compound & symmetry & method & hole mass (along a) [m_e] & hole mass (along c) [m_e] & hole mass (along b) [m_e] \\
\hline
FrMgGaF$_6$ & Imma & r2SCAN meta-GGA & 5.5 & 21 & 37 \\